B3LYP-D4/C-PCM predicts that the B-O hydrolysis step in the dissolution of borosilicate glass by liquid water (cluster model B(OH)₂-OSi(OH)₃) (2 further explicit waters, in pure water, associative path) (remark: this method missed its lab check) has a G(top) − G(bottom) at 25 °C for the two points that set the ωB97M-V barrier of 67.7 kJ mol⁻¹.

ωB97M-V//ωB97X-D3(BJ) predicts that the gas-phase protolysis MnCp2 + PH3 → Mn(PH2)Cp + CpH (remark: this method missed its lab check on transition metals' reaction enthalpies; a ground state's spin is unsure) has a ΔH_r(T = 298 K) of 68.4 kJ mol⁻¹, a reaction free energy ΔG at 100 °C and 1 bar of 54.8 kJ mol⁻¹, a reaction free energy ΔG at 200 °C and 1 bar of 50.9 kJ mol⁻¹, a reaction free energy ΔG at 300 °C and 1 bar of 46.9 kJ mol⁻¹ and a reaction free energy ΔG at 400 °C and 1 bar of 42.9 kJ mol⁻¹.

DD-PBE0 on HSE06 geometries predicts that a pair made of lanthanum-site hafnium and lanthanum-site strontium in A-La₂O₃ (charge +1, spin 1/2, about C1 symmetry, nucleus: La with 7 O at 2.34 to 2.77 Å, 2.67 Å from the atom with the most spin) (remark: a lower, rearranged state exists) has a Voronoi spin population of the atom of -0.004 electrons.

harmonic transition-state theory on r2SCAN+rVV10//rev-vdW-DF2 predicts that the reaction Mo(PF₃)₆* → Mo(PF₃)₅* + PF₃* on Si-terminated tetragonal MoSi₂(112) precovered with 2.4 H per nm² (1.65 nm² cell) (remark: the same calculation in rev-vdW-DF2 missed its lab check on clean surfaces' barriers; may be too fast, as any rise to the separated fragments isn't counted) has a lg(k_fwd/s⁻¹) at 200 °C of -1.4, a lg(k_fwd/s⁻¹) at 300 °C of 1.2, a lg(k_fwd/s⁻¹) at 400 °C of 3.0 and a log10 γ (reaction probability per gas-phase collision with the surface, no blocking by the layer, 300 °C) of -11.2.

rev-vdW-DF2 predicts that atomic O on the Si/Ti-terminated C54-TiSi2(131) surface (axes a < b < c, the most weakly bound atom of an adsorbed layer of 9.5 O atoms/nm² (7 per cell), with the others left on the surface, most stable site) has an O local vibrational mode (LVM) frequency, lowest of three, host frozen of 208 cm-1, a vibrational wavenumber of O in the frozen host (intermediate mode of three) of 513 cm-1 and a frequency ν of the stiffest of the three localized O modes with the host held fixed of 614 cm-1.

r2SCAN predicts that an added C atom in CoSi₂ (space group #225) (having taken the site of one Co, which it pushed off) (remark: another form may be the real one; probably only metastable against splitting into two defects) has an Ω_rel (supercell size: 192 sites) of 2.1 Å3, a distance from the point-defect atom to the closest silicon atom of 1.99 angstrom and a net atomic charge of the C defect atom from Bader analysis of -2.50 e.

transition-state theory on RPBE//r2SCAN+rVV10 gives the reaction O-H* + MoCl5 → O-MoCl4* + HCl (first ligand exchange) on m-HfO₂(1̄11) surface with mixed hydroxylation, 2.3 bridging and 2.3 terminal OH per nm² (1.31 nm² cell) (remark: r2SCAN+rVV10 missed its lab check on barriers; a higher saddle may lie on the way; a lower path may exist; other bonds change too) a log k (base 10, s⁻¹) referenced to the adsorbed state, T = 100 °C of -1.0, a log k (base 10, s⁻¹) referenced to the adsorbed state, T = 200 °C of 2.1, a log k (base 10, s⁻¹) referenced to the adsorbed state, T = 300 °C of 4.1 and a log k (base 10, s⁻¹) referenced to the adsorbed state, T = 400 °C of 5.5.

a mean-field microkinetic model on optB88-vdW//rev-vdW-DF2 (worse than guessing on published processes) gives thermal ALD of Ni on Ni(111) from Ni(CH2CHCH2)Cp, then O2, then NH3 (doses: 10 Pa for 2 s then 100 Pa for 10 s then 100 Pa for 10 s, with 5 s purges) (remark: this model missed its lab check; the model has no sink for the precursor's carbon, so any that stays limits growth; saturation is unsure, as dense layers rebuild the surface; self-limited growth) a net Ni growth per cycle at 300 °C of 2.5 atoms/nm² and a net Ni growth per cycle at 400 °C of 2.6 atoms/nm².

HSE06+D3(BJ)//r2SCAN+rVV10 predicts that a single Mn adatom on low-cristobalite SiO₂(101) with 4.9 F per nm² (unreacted with the surface) (remark: the same calculation in r2SCAN+rVV10 missed its lab check) has a binding energy relative to the free atom (positive = bound) of 0.31 eV.

TASK on r2SCAN+rVV10 geometries predicts that a shorted capacitor of polar (Pca21) Hf0.5Zr0.5O2 (111) between Ru(0001) electrodes (6 cation planes thick, ordered alloy, hcp Ru strained to fit the film, abrupt single-domain model, polarization counted from cubic fluorite, with W in place of the metal of the electrode's first plane at its top interface, polarized toward the top interface) (remark: not checked against measurements; the film became distorted at an interface) has a change in the top-interface n-type Schottky barrier height relative to the unmodified interface of -0.88 eV.

transition-state theory on RPBE//r2SCAN+rVV10 gives the reaction SnH3* → SnH2* + H* (decomposition of an adsorbed fragment; the group's H moves to a surface Si atom that is three or more bonds from its site, and its Sn atom bonds to a surface Si atom that is two bonds from its site) at the two atoms of one dimer (Si-SnH3 and Si-H) on otherwise bare Si(001)-(2×1) (2.36 nm² cell) (remark: r2SCAN+rVV10 missed its lab check on barriers; a state with two lone dangling bonds may have a lower, spin-polarized form) a log10 of the rate coefficient for crossing the barrier, in s⁻¹, at 400 °C of 9.4, a log10 of the rate coefficient for crossing the barrier, in s⁻¹, at 600 °C of 9.9, a log10 of the rate coefficient for crossing the barrier, in s⁻¹, at 800 °C of 10.3 and a log10 of the rate coefficient for crossing the barrier, in s⁻¹, at 1000 °C of 10.6.

r2SCAN+rVV10//rev-vdW-DF2 gives H2 adsorbed on Ru(0001) precovered with 11.8 F per nm² (1.02 nm² cell) (remark: the same calculation in rev-vdW-DF2 missed its lab check on clean surfaces) an E_ad (negative = bound) of -0.05 eV.

r2SCAN ΔSCF gives a pair made of aluminum-site hafnium and the aluminum vacancy in rhombohedral perovskite AlLaO₃ (charge -2, atom: O with 1 Hf at 1.96 Å and 4 La at 2.36 to 2.96 Å, 1.9 Å from the defect) (remark: such values missed their lab check) an O 1s XPS chemical shift relative to the defect-free host of -0.81 eV, an initial-state component of the oxygen 1s XPS chemical shift, referenced to the defect-free host of -0.43 eV and a screening contribution to the O 1s binding-energy shift with respect to the pristine crystal of -0.38 eV.

r2SCAN predicts that interstitial O near the interface of monoclinic ZrO2(001) on amorphous SiO2 (2.4 Å into the monoclinic ZrO2 from interface 1, bonded to 1 O at charge +2, bonded to 1 Si + 1 Zr at charge -2) (remark: one site in one model; the defect moves or rebonds away from this site; the same calculation in HSE06 missed its lab check) has an ε(0/-2) − E_VBM (monoclinic ZrO₂) of 1.47 eV.

r2SCAN+rVV10 predicts that Sc/W co-substituted Pca2₁ ZrO₂ (Sc on 12.5% of cation sites, W on 6.25% of cation sites) (stress-free, one quasi-random Zr26Sc4W2O64 cell, uniform polarization reversal with oxygen crossing the cation planes, through Pbcm) has a mean anion shift relative to the cation sublattice of 0.723 angstrom and an anion effective charge Z_eff averaged over its displacement of -2.04 e.

LAK ΔSCF on r2SCAN geometries gives a Ga atom (neighbours O at 1.82, 1.85 and 1.86 Å; H at 1.65 Å; nearest metal Zn at 3.03 Å; 1.65 Å from the defect) at an O vacancy holding one H (charge +1; as H on metal; the missing O was bonded to 2 Ga and 1 Zn; nearest metals Zn at 1.9 Å, Ga at 2.0 Å, Ga at 3.1 Å, Zn at 3.3 Å and Zn at 3.5 Å) in amorphous gallium zinc oxide with an atomic Ga:Zn ratio of 1:1 (remark: not checked against measurements; a learned potential made the glass; without the cell's charged background, about 0.2 eV higher per unit of positive charge) a Ga 2p BE shift vs. mean Ga BE of the defect-free film of 0.12 eV.

HISS predicts that a vacant O site near the interface of the HfO₂/SiO₂ stack on the (001) face of Si (3.6 Å into the amorphous HfO2 from interface 3, the second interface of SiO2 with HfO2, at a site bonded to 3 Hf, Fermi level at the VBM of Si, against O2 molecules) (remark: one site in one model; not converged with the cell's size; a lower structure may be missing; not checked against measurements) has a defect formation energy E_f for q = +2 of 5.29 eV.

r2SCAN gives a pair made of oxygen-site nitrogen and hafnium-site tantalum in ordered Hf₀.₅Zr₀.₅O₂ (space group #7) (an ordered alloy, in its lowest form at each charge) (remark: not checked against measurements) an acceptor ionization energy (1−/0) of 4.24 eV, a rate of change with pressure of E_T − E_V for the (0/-1) level of 18 meV/GPa and a pressure coefficient of the (0/-1) transition level relative to the conduction band, as depth below the CBM of -5 meV/GPa.

PBE0-D3(BJ)//ωB97X-D3(BJ) gives the entrance-channel complex of the gas-phase NbH₂Cl₃ + SiH₄ → NbH₃Cl₂ + SiH₃Cl exchange reaction (singlet) (remark: not checked against measurements) a relative enthalpy at 298 K (vs. separated reactants) of -13.6 kJ mol⁻¹.

r2SCAN+rVV10 gives perovskite-type BaTiO₃ in which zinc replaces 1 of the barium atoms in 8 formula units (stress-free, space group P4mm, pseudocubic axes a ≤ b ≤ c) (remark: this method missed its lab check; the cell is polar, so this may be a frozen ferroelectric's response) a soft-mode frequency (E ∥ a) of 80 cm-1, a soft-mode frequency ω_s in the b direction of 80 cm-1, a c-axis soft-mode frequency of 170 cm-1, a relative weight of the soft mode in the phonon part of the permittivity (E ∥ a) of 0.52, a soft-mode fraction of the ionic dielectric tensor component ε_ion,bb of 0.52 and a ratio of the soft-mode dielectric strength to the ionic permittivity along c of 0.38.

r2SCAN+rVV10 gives initially bare α-Al2O3(1-102), after replacing 4.1 O per nm² by 2 Br each (1.22 nm² cell) (remark: a rebuilt layer, which a real surface needn't reach) a number of broken back bonds per cell of 12.

DD-r2SCAN predicts that zirconium-site titanium in monoclinic ZrO₂ (net spin 1 μB at charge -1 and 2 μB at charge -2) has a mass-weighted atomic displacement between the relaxed -1 and -2 charge states of 1.32 amu^½ Å and a largest atomic displacement between the -1 and -2 charge states of 0.11 angstrom.

ωB97X-D3(BJ) gives the vapor-phase ligand metathesis of Hf(CH₃O)(CH₃)₃ with Al(CH₃)₃ giving Hf(CH₃)₄ and Al(CH₃O)(CH₃)₂ a change in entropy from reactants to products at 298 K and 1 bar of -8.4 J/(mol K) and a zero-point energy correction to the reaction enthalpy of -1.0 kJ mol⁻¹.

detailed balance with unit sticking on RPBE//rev-vdW-DF2 predicts that adsorbed CH₂CCHCHCHCCH on Rh(100) (remark: the same calculation in rev-vdW-DF2 missed its lab check on binding energies) has a desorption rate constant at 200 °C, log10(k/s⁻¹) of -24.3, a desorption rate constant at 300 °C, log10(k/s⁻¹) of -16.3 and a desorption rate constant at 400 °C, log10(k/s⁻¹) of -10.7.